[optPBE-vdW] Mn₄FeGa in No. 12 (remark: doubtful): net magnetic moment μ = 0.46 Bohr magnetons per atom
[DFT-r2SCAN] TaNbVN₃ in No. 156: electronic DOS in a window of about ±0.2 eV centered on the Fermi energy = 0.082 states/eV per atom
[DFT-PBEsol] Mn₅Co₆Si in No. 71: heat of formation = -0.15 eV per atom
[vdW-DF3-opt2] Zr₆GeSi in No. 187: electronic DOS in a window of about ±0.2 eV centered on the Fermi energy = 0.726 states/eV per atom